Simulation summary

At the BLYP level, a neutral Al-on-P antisite defect (AlP) (site 2 of 2) in monoclinic GaAl5N4P2 (space group Cm, monoclinic) (24-atom supercell) (remark: doubtful) shows a net spin moment of the cell of 0.118 μB and a largest spin moment on one atom of 0.035 μB. According to r²SCAN+D4, a neutral N monovacancy (VN) in orthorhombic BaLaNO (space group Pmc21, orthorhombic) (32-atom supercell) has a net spin moment of the cell of 1 μB and a largest spin moment on one atom of 0.027 μB. According to PBEsol, Sb at the S position (SbS) in tetragonal Al2SSe2 (space group I41md, tetragonal) (1 out of 6) has a net spin moment of the cell of 1 μB and a largest spin moment on one atom of 0.344 μB. At the r2SCAN level, a neutral Al vacancy in NaAlP2S6 (space group Fdd2) (40-atom cell) shows a net spin moment of the cell of 1 μB and a largest spin moment on one atom of 0.168 μB. According to GAM, Fe at the W position (FeW) in 2H-WSe2 (space group P63/mmc, hexagonal) (1 out of 8) has a net spin moment of the cell of 2.001 μB and a largest spin moment on one atom of 2.436 μB. According to r2SCAN, Fe at the S position (FeS) (site 1 of 3) in monoclinic ZrS3 (space group P21/m, monoclinic) (x_Fe = 8.33%) has a net spin moment of the cell of 2 μB and a largest spin moment on one atom of 2.578 μB. At the WC level, F substituting for O (next to 1 Ru) in Ba3CaRu2O9 (space group P63/mmc) (1 in 18) (remark: not the ground state) shows a net spin moment of the cell of 7 μB and a largest spin moment on one atom of 1.115 μB. At the r²SCAN+D3(BJ) level, Si substituting for As in H2InAsO5 (space group P-1) (1 in 4) shows a net spin moment of the cell of 1 μB and a largest spin moment on one atom of 0.569 μB. At the vdW-DF-cx level, vanadium at the W position (next to 6 Te) in hexagonal WMoSeTe3 (space group P-6m2, hexagonal) (1 out of 6) (remark: doubtful: the moment doesn't fit the electron count, so bands are partly filled on this k-mesh) shows a net spin moment of the cell of 0.618 μB and a largest spin moment on one atom of 0.369 μB. At the r2SCAN level, Ag at the Sr position (AgSr) in orthorhombic BaSrSnO4 (space group Cmcm, orthorhombic) (1 out of 6) shows a net spin moment of the cell of 1 μB and a largest spin moment on one atom of 0.225 μB. According to N12, Ag at the Al position (AgAl) in tetragonal MgAl2O4 (space group I41/amd, tetragonal) (1 out of 8) (remark: doubtful: the moment doesn't fit the electron count, so bands are partly filled on this k-mesh) has a net spin moment of the cell of 1.618 μB and a largest spin moment on one atom of 0.521 μB. According to PBEsol, a neutral Sc monovacancy (VSc) in orthorhombic Sc2MnTeO8 (space group Cmmm, orthorhombic) (24-atom supercell) has a net spin moment of the cell of 2.956 μB and a largest spin moment on one atom of 1.793 μB.